Ni3Sb (space group No. 59); DFT-PBEsol; compression modulus 195 GPa
orthorhombic Ba2SiO4 (space group No. 62); DFT-r2SCAN; magnetic moment 0.00 μB per atom